Computed values

PBEsol ΔSCF on r²SCAN+rVV10 geometries gives an O atom (in C4H11O3Ti; bonded to C and Ti, and to Ti of the surface) of the adsorbed product of the step O-Ti(OEt)3* + H2O → O-Ti(OH)(OEt)2* + EtOH (earlier: Ti(OEt)4 monomer binds at O-H and loses OEt as EtOH) on hydroxylated anatase TiO2(001) slab with 4.7 terminally bound OH per nm² of surface (coverage 0.78 per nm²) (remark: not checked against measurements; the real surface's full reconstruction is left out; the product may have lower forms) a core-level O 1s binding-energy shift (relative to O bonded to C and Ti in gaseous Ti(OEt)4) of 0.39 eV.
PBEsol on r²SCAN geometries gives Sn on N's site in TiN in Fm-3m (remark: not checked against measurements) a solution energy (against bulk Sn and N2) of 11.31 eV.
LAK ΔSCF on r²SCAN geometries predicts that a Ga atom (neighbours O at 1.80, 1.82 and 1.86 Å; H at 1.69 Å; nearest metal Ga at 3.15 Å; 1.69 Å from the defect) at an O vacancy with one H 3.2 Å away (charge -1; as H on metal; the missing O was bonded to 3 In and 1 Ga; the metals nearest to the vacant site are Zn at 1.4 Å, In at 1.8 Å, In at 2.3 Å, Ga at 3.0 Å and Ga at 3.5 Å) in InGaZnO4 (amorphous, low density, 5.53 g/cm³) (remark: not checked against measurements; a learned potential made the glass; metals trap two of the electrons, and in HSE06 such forms are almost never as stable as charge +1; includes a lasting rearrangement of the glass; without the cell's charged background, about 0.2 eV higher per unit of positive charge) has a core-level Ga 2p binding-energy shift (relative to its element's mean in the defect-free film) of 0.05 eV.
rev-vdW-DF2 gives a bilayer of GaSe-type GaInS2 (S-Ga-In-S from the bottom) on ZrS2 in AbC BccB stacking (sites lettered from the bottom, anions in capitals, strained to a common lattice) (remark: not checked against measurements) a computed band gap of 0.9 eV.
optB88-vdW//rev-vdW-DF2 predicts that the reaction Rh(acac)(CO)2* + O* → Rh(CO)2* + CH3C(O)2CHC(CH3)O* on Rh(100) (acac: acetylacetonate) (remark: this method puts whole depositions too far uphill) has a reaction energy (each species adsorbed separately) of 0.70 eV.
DFT (r2SCAN) gives an extra Rh atom in borophosphosilicate glass with 3 B and 2 P per 14 Si (charge +1, mean over cells) (remark: not checked against measurements; the glass is a bond-switching model) a barrier to migrate 10 Å from its lowest site of 1.50 eV.
r²SCAN+rVV10 predicts that AsH3 adsorbate on hydroxylated monoclinic HfO2(-111) with surface densities of 2.3 nm⁻² terminal OH, 2.3 nm⁻² bridging OH and 2.3 nm⁻² H2O (coverage 0.76 per nm², intact) has a net Bader charge on the adsorbate of 0.07 e and a vacuum level shift on adsorption of -0.25 eV.
r²SCAN-D4//ωB97X-D3(BJ) predicts that the reactant complex of the gas-phase protolysis Al(CH3)3 + (CH3)2NNH2 → Al(CH3N(CH3)NH)(CH3)2 + CH4 (singlet) (remark: not checked against measurements) has an enthalpy at 298 K relative to the separated reactants of -113.9 kJ/mol.
hybrid DFT (HSE06) predicts that an In dangling bond (backed by two As and one O) with added OH near the interface of Al2O3 on In-terminated InAs(001) (0.5 Å into the InAs from interface 2, the lower cation-terminated (001) face of InAs against Al2O3) (remark: one site in one model; a nearby site is lower; a lower state of another sort isn't counted; the site was built around H, so may be tight; a lower structure may be missing; the passivant also bonds to other atoms; not checked against measurements) has a passivation reaction energy (negative if exothermic) exchanging atoms with O2 molecules and H2 molecules (Fermi level at mid-gap of InAs) of -2.64 eV and a passivation reaction energy (negative if exothermic) from H2O, releasing 1/2 H2 (Fermi level at mid-gap of InAs) of -0.03 eV.
rev-vdW-DF2 gives MoI adsorbed on Si-terminated Mo3Si(110) precovered with 11.8 Si per nm² (1.35 nm² cell) (remark: the surface itself rearranges) a net Bader charge on the adsorbate of 0.01 e, a work function change on adsorption of 0.30 eV and a highest harmonic wavenumber of the adsorbate of 216 cm-1.
hybrid DFT (HSE06) predicts that a zinc-on-tin substitution in rutile tin dioxide in P42/mnm (charge 0, spin 1, about C2v symmetry, nucleus: Sn with 6 O at 2.05 to 2.08 Å, 4.8 Å from the atom with the most spin, mean of 4 alike) (remark: a lower, rearranged state exists; the isotropic part lacks core polarization) has an isotropic ¹¹⁹Sn hyperfine coupling a of 6.23 MHz and an axial ¹¹⁹Sn hyperfine coupling b (A∥ = a + 2b) of -0.41 MHz.
DFT (r2SCAN) predicts that an H atom (neighbours Zn at 1.58 Å (which has 2 O), Ga at 1.85 Å (4 O); nearest O at 2.48 and 2.56 Å) at an O vacancy with one H 2.4 Å away (charge 0; as H on metal; the missing O was bonded to 1 Ga and 3 Zn; the metals nearest to the vacant site are Ga at 1.7 Å, Zn at 2.1 Å, Zn at 2.1 Å, Zn at 2.5 Å and Ga at 3.2 Å) in amorphous Ga-Zn oxide (Ga:Zn = 1:5) (remark: a learned potential made the glass; this form is never the stable one in HSE06) has a net s spin on the atom (in its PAW sphere) of 0.011 electrons.